With r²SCAN on HSE06 geometries, we obtain for La on Zr's site next to Sc on Zr's site in monoclinic ZrO2 in P21/c (charge -1, spin 1/2, about C1 symmetry, nucleus: Zr with 7 O at 2.03 to 2.35 Å, 3.84 Å from the atom with the most spin) (remark: this charge is never the stable one; the isotropic part lacks core polarization; in a test radical the isotropic part was over 25% off the all-electron value) a Zr-91 spin-dipolar hyperfine constant A$_{dip}$ (A∥ = A$_{iso}$ + 2A_dip) of -2.43 MHz. With r²SCAN on HSE06 geometries, we obtain for the Y–La complex (Y$_{\mathrm{Hf}}$–La$_{\mathrm{Zr}}$) in HfZrO$_4$ (HZO) in Pc, No. 7 (polar orthorhombic phase, Hf and Zr in alternate (001) planes, charge -1, spin 1/2, about C1 symmetry, nucleus: Zr with 7 O at 2.03 to 2.31 Å, 2.13 Å from the atom with the most spin) (remark: this charge is never the stable one; the isotropic part lacks core polarization; in a test radical the isotropic part was over 25% off the all-electron value) a Zr-91 spin-dipolar hyperfine constant A$_{dip}$ (A∥ = A$_{iso}$ + 2A_dip) of -1.04 MHz.